reaction CH3OH* → CH3* + OH* on Ru(10-15) precovered with 2.4 Me-amd per nm², 1.69 nm² cell, Me-amd: N,N'-dimethylacetamidinate by harmonic transition-state theory on RPBE//rev-vdW-DF2 (remark: the reactant is unbound in this method, so this means little) → log10 of the rate constant of the forward reaction in s⁻¹ at 200 °C 0.4, log10 of the rate constant of the forward reaction in s⁻¹ at 300 °C 2.7, log10 of the rate constant of the forward reaction in s⁻¹ at 400 °C 4.3
dissociation of adsorbed N2O into adsorbed NO and N on PF3-precovered Ir(111) (2.9 PF3 per nm²), supercell area of 1.03 nm² by harmonic transition-state theory on optB88-vdW//rev-vdW-DF2 (remark: the same calculation in rev-vdW-DF2 missed its lab check on clean surfaces' barriers; the barrier may be too high, as the path starts above the reactants' lowest state; the saddle has no imaginary mode on a rigid slab; an earlier saddle may be higher) → log10 of the rate constant of the forward reaction in s⁻¹ at 200 °C 7.6, log10 of the rate constant of the forward reaction in s⁻¹ at 300 °C 8.5, log10 of the rate constant of the forward reaction in s⁻¹ at 400 °C 9.2, log10(k_rev/s⁻¹) at 300 °C, per site at unit coverages -0.6, log10(reaction probability per collision from the gas) at 300 °C, site blocking by the layer ignored -1.7
the reaction SiH3Cl* → SiH3* + Cl* on Ni-terminated δ-Ni2Si(100) (axes b < a < c) precovered with 13.4 Si per nm², 1.05 nm² cell by harmonic transition-state theory on r2SCAN+rVV10//rev-vdW-DF2 (remark: the same calculation in rev-vdW-DF2 missed its lab check on clean surfaces' barriers) → log10 of the rate constant of the forward reaction in s⁻¹ at 200 °C 6.2, log10 of the rate constant of the forward reaction in s⁻¹ at 300 °C 7.2, log10 of the rate constant of the forward reaction in s⁻¹ at 400 °C 7.9, log10 of the reaction probability per incident gas molecule at 300 °C -4.5
reaction RuCl2(CO)3* → RuCl2(CO)2* + CO* on Ru/Si-terminated CsCl-type RuSi(110) precovered with 4.1 I per nm², supercell area of 0.97 nm² by harmonic transition-state theory on rev-vdW-DF2 (remark: this method missed its lab check on clean surfaces' barriers; may be too fast, as any rise to the separated fragments isn't counted) → log10 of the rate constant of the forward reaction in s⁻¹ at 200 °C -4.9, log10 of the rate constant of the forward reaction in s⁻¹ at 300 °C -2.2, log10 of the rate constant of the forward reaction in s⁻¹ at 400 °C -0.3, log10(reaction probability per collision from the gas) at 300 °C, site blocking by the layer ignored -5.3
dissociation of adsorbed SiHOC(CH3)(CHC(CH3)(O)) into adsorbed acetylacetonate (acac) and adsorbed SiH on the Co/Si-terminated (110) surface of CoSi2, acac: acetylacetonate by harmonic transition-state theory on optB88-vdW//rev-vdW-DF2 (remark: the same calculation in rev-vdW-DF2 missed its lab check on barriers; the surface itself rearranges; only an estimate, as no saddle converged) → log10 of the rate constant of the forward reaction in s⁻¹ at 200 °C 9.3, log10 of the rate constant of the forward reaction in s⁻¹ at 300 °C 9.9, log10 of the rate constant of the forward reaction in s⁻¹ at 400 °C 10.3, log10(k_rev/s⁻¹) at 300 °C, per site at unit coverages 7.9
reaction TiCpCl3* → Ti(cyclo[CCHCHCHCH])Cl3* + H* on Al-terminated γ-TiAl(110) precovered with 6.6 H per nm², supercell area of 1.37 nm² by harmonic transition-state theory on optB88-vdW//rev-vdW-DF2 (remark: the same calculation in rev-vdW-DF2 missed its lab check on clean surfaces' barriers; the layer rearranges into a lower form than its reference; the layer has a lower arrangement that the search missed; counts from the reactant's rearranged layer; the top may be too high, as its layer is in a higher form than the reactant's; may be too fast, as any rise to the separated fragments isn't counted) → log10 of the rate constant of the forward reaction in s⁻¹ at 200 °C -0.1, log10 of the rate constant of the forward reaction in s⁻¹ at 300 °C 2.1, log10 of the rate constant of the forward reaction in s⁻¹ at 400 °C 3.7
the reaction SiH2* → SiH* + H* on Pt(111) by harmonic transition-state theory on optB88-vdW//rev-vdW-DF2 (remark: the same calculation in rev-vdW-DF2 missed its lab check on barriers; the saddle is mainly another motion than the bond's breaking) → log10 of the rate constant of the forward reaction in s⁻¹ at 200 °C 12.3, log10 of the rate constant of the forward reaction in s⁻¹ at 300 °C 12.3, log10 of the rate constant of the forward reaction in s⁻¹ at 400 °C 12.4, log10(k_rev/s⁻¹) at 300 °C, per site at unit coverages 5.8
the reaction CH2NH* → CHNH* + H* on Al-terminated D023-ZrAl3(110) by harmonic transition-state theory on r2SCAN+rVV10//rev-vdW-DF2 (remark: the same calculation in rev-vdW-DF2 missed its lab check on barriers) → log10 of the rate constant of the forward reaction in s⁻¹ at 200 °C 5.9, log10 of the rate constant of the forward reaction in s⁻¹ at 300 °C 7.2, log10 of the rate constant of the forward reaction in s⁻¹ at 400 °C 8.1, log10(k_rev/s⁻¹) at 300 °C, per site at unit coverages 6.7, log10 of the reaction probability per incident gas molecule at 300 °C 0.0
the reaction Ru(acac)3* → Ru(CH3C(O)CC(CH3)O)(acac)2* + H* on Al-terminated RuAl(100) precovered with 22.3 Ru per nm², 1.61 nm² cell, acac: acetylacetonate by harmonic transition-state theory on r2SCAN+rVV10//rev-vdW-DF2 (remark: the same calculation in rev-vdW-DF2 missed its lab check on clean surfaces' barriers; may include the slab's own magnetism; the search may have missed a lower arrangement of the layer; may be too fast, as any rise to the separated fragments isn't counted) → log10 of the rate constant of the forward reaction in s⁻¹ at 200 °C 2.0, log10 of the rate constant of the forward reaction in s⁻¹ at 300 °C 4.0, log10 of the rate constant of the forward reaction in s⁻¹ at 400 °C 5.4, log10 of the reaction probability per incident gas molecule at 300 °C 0.0
the reaction Ti(CH3)2Cp2* → Ti(CH2)(CH3)Cp2* + H* on Si-terminated C54-TiSi2(111) precovered with 17.6 Ti per nm², 1.82 nm² cell by harmonic transition-state theory on rev-vdW-DF2 (remark: this method missed its lab check on clean surfaces' barriers; the program warned about an electronic state; it may split as it lands; may be too fast, as any rise to the separated fragments isn't counted) → log10 of the rate constant of the forward reaction in s⁻¹ at 200 °C 10.9, log10 of the rate constant of the forward reaction in s⁻¹ at 300 °C 11.2, log10 of the rate constant of the forward reaction in s⁻¹ at 400 °C 11.5
splitting of surface-bound CH3C(CH3)CH3 into adsorbed CH3C(CH2)CH3 and one hydrogen adatom on the silicon-terminated (112) face of tetragonal WSi2 precovered with 7.2 nitrogen atoms per square nanometer, supercell area of 1.24 nm² by harmonic transition-state theory on r2SCAN+rVV10//rev-vdW-DF2 (remark: the same calculation in rev-vdW-DF2 missed its lab check on clean surfaces' barriers; the surface itself rearranges) → log10 of the rate constant of the forward reaction in s⁻¹ at 200 °C -5.6, log10 of the rate constant of the forward reaction in s⁻¹ at 300 °C -2.3, log10 of the rate constant of the forward reaction in s⁻¹ at 400 °C 0.0, log10(k_rev/s⁻¹) at 300 °C, per site at unit coverages 0.9
surface reaction Ni(cyclo[CCHCHCHCH])(NO)(ads) → Ni(NO)(ads) + cyclo[CCHCHCHCH](ads) on NiAl(100) (Al termination) by harmonic transition-state theory on RPBE//rev-vdW-DF2 (remark: an adsorbate's ring lies on the surface, and has nearly left its metal; a lower path, on which other bonds change too, may exist) → log10 of the rate constant of the forward reaction in s⁻¹ at 200 °C 4.5, log10 of the rate constant of the forward reaction in s⁻¹ at 300 °C 5.9, log10 of the rate constant of the forward reaction in s⁻¹ at 400 °C 7.0